We ran r²SCAN+rVV10 on a surface O atom (bonded to 2 Al; 3.7 Å below the adsorbate-free surface's top heavy atom) beside reacted H2O (split into OH (on Al) and H (on O)) on pristine surface of amorphous Al₂O₃ (surface coverage 0.90 nm⁻²) (remark: one small patch, and a learned potential made the glass; other products may be lower) and found that its minimum O–Al bond length is 1.69 Å and its distance from O to its farthest bonded Al neighbor is 1.70 Å.